Simulation summary

## rhombohedral Sr2NCl (strontium nitride chloride) [#166]
PBE+D2 results
calculated band gap: 1.95 eV

## orthorhombic ScVGe4 [#22], +1% isotropic strain within the (010) plane
GGA-PBE results
calculated band gap: 0.00 eV

## NbO2 [I41/amd], at 9 GPa
GGA-PBE results
calculated band gap: 0.00 eV
measured: NbO2 (I41/a) at ambient pressure: band gap = 0.88 eV

## hexagonal Hf3Cu4Ga2 [#189]
r²SCAN results
calculated band gap: 0.00 eV

## rhombohedral PbSnSTe [#160], 1 GPa
r²SCAN results
calculated band gap: 0.30 eV

## tetragonal Cu2Co3Ni3 [#115]
r²SCAN results
calculated band gap: 0.00 eV

## 2H-WS2 [P63/mmc]
HSE06@PBE results
calculated band gap: 1.47 eV
measured: band gap = 1.35 eV (2H, single crystal, 300 K, indirect, optical absorption)

## monoclinic ordered PtS0.5Se1.5 [#11], [001] axis strained uniaxially by -1.5%
GFN1-xTB (tight binding) results
remark: doubtful: it relaxed to a cell whose proportions differ from the given one's by over 8%
calculated band gap: 0.00 eV